Simulation summary

Within HSE06 at r²SCAN's lattice, the complex formed by Sc replacing Hf and Si replacing Hf in ordered Hf0.5Zr0.5O2 (Pc) (polar o-phase, Hf/Zr on alternating (001) planes, q = -1, defect point group C1) (remark: the structure may be metastable in r2SCAN) is found to have a mean distance from Si to 4 O neighbours (for the defect's Si) of 1.666 Å. Within r2SCAN meta-GGA, the complex formed by Al at a substitutional site and As at a substitutional site in Ge (germanium) (at the measured lattice, charge 0, C3v symmetry, local vibrational mode: the 2nd highest of 2, mainly a stretch of As-Al) is found to have a share of the mode's kinetic energy (on the defect's Al) of 0.73, a share of the mode's kinetic energy (on an As 2.48 Å from the defect's Al) of 0.14, a share of the mode's kinetic energy (on a Ge 2.44 Å from the defect's Al, the highest in share of 3 such) of 0.03, a share of the mode's kinetic energy (on a Ge 2.44 Å from the defect's Al, the 2nd highest in share of 3 such) of 0.03, a share of the mode's kinetic energy (on a Ge 2.44 Å from the defect's Al, the 3rd highest in share of 3 such) of 0.03 and an angle of the motion from a ⟨111⟩ direction (for the defect's Al) of 0 degrees. Within binary-encounter-Bethe (BEB) theory on G0W0 levels//ωB97X-D3(BJ), gaseous Al(vinyl)2 (name: divinylaluminium) (remark: not checked against measurements) is found to have an electron energy at the peak of the ionization cross section of 64 eV. the reaction HCOOH* → COOH* + H* on Ir(111) precovered with 2.5 Me-amd per nm² (1.61 nm² cell, Me-amd: N,N'-dimethylacetamidinate) was studied in harmonic transition-state theory on rev-vdW-DF2 (remark: this method missed its lab check on clean surfaces' barriers), where its log10 of the forward rate constant in s⁻¹ (200 °C) equals 4.8, its log10 of the forward rate constant in s⁻¹ (300 °C) equals 5.9, its log10 of the forward rate constant in s⁻¹ (400 °C) equals 6.7 and its log10 of the backward rate constant in s⁻¹ (300 °C, per site at unit coverages) equals 2.0. Within LAK on r²SCAN geometries, a Zn atom (with a share of the trapped electrons; neighbours O at 2.02, 2.04 and 2.08 Å; nearest metal Ga at 2.56 Å; 1.73 Å from the defect) at an O vacancy (charge 0; the missing O was bonded to 1 Ga and 2 Zn; nearest metals Ga at 1.5 Å, Zn at 1.7 Å, Zn at 2.2 Å, Zn at 3.1 Å and Zn at 3.2 Å) in amorphous In-Ga-Zn-O (In:Ga:Zn = 1:1:4) (remark: such values missed their lab check; a learned potential made the glass) is found to have a quadrupole coupling C_Q of ⁶⁷Zn of 12.6 MHz and a field-gradient asymmetry η of 0.61. Within r²SCAN with semicore states, an O atom (bonded to 1 In and 3 Zn at 1.94 to 2.29 Å) in amorphous In-Ga-Zn-O (In:Ga:Zn = 1:3:6) (sample 7, generated by quenching, no defect introduced) (remark: such values missed their lab check; a learned potential made the glass) is found to have a quadrupole coupling C_Q of ¹⁷O of 2.86 MHz. A C atom (in C5H7O2; bonded to H and 2 C) of reacted acetylacetone (enol) (split into C5H7O2 (on Al) and H (on O)) on hydroxylated (1-102) surface of α-Al2O3 with OH coverages of 4.1 nm⁻² (terminal) and 4.1 nm⁻² (bridging) (adsorbed at a surface density of 0.82 × 10¹⁴ per cm²) was studied in r²SCAN+rVV10 (remark: other products may be lower), where its bond length C-H equals 1.08 Å, its bond length C-C equals 1.42 Å and its height above the adsorbate-free surface's top heavy atom equals 1.7 Å. Within HSE06 hybrid DFT, a Ge vacancy near the interface of GeO2 on Ge(001) (7.9 Å into the Ge from interface 1, at a site bonded to 4 Ge) (remark: one site in one model; not converged with the cell's size; this method missed its lab check) is found to have a vertical level above valence band of Ge (charge 0 to -1) of 0.15 eV, a relaxation energy after the vertical transition (charge 0 to -1) of 0.10 eV, a vertical level above valence band of Ge (charge -1 to 0) of -0.04 eV, a relaxation energy after the vertical transition (charge -1 to 0) of 0.09 eV and a mass-weighted displacement ΔQ between the charge states (0/-1) of 3.0 amu^½ Å.